Simulation summary

Task: estimate the DFT-HSE06 result for a substitutional Ir atom in diamond cubic Si (Fd-3m) (charge 0, spin 1/2, about C3v symmetry, nucleus: Si with 1 Ir at 2.34 Å and 3 Si at 2.35 Å, 2.34 Å from the atom with the most spin) (remark: the isotropic part lacks core polarization).
Answer: ²⁹Si HFC A_xx (principal value of smallest magnitude) -44.2 MHz, ²⁹Si principal hyperfine coupling constant (intermediate in magnitude) -44.2 MHz and silicon-29 hyperfine interaction along the principal axis of strongest coupling -110 MHz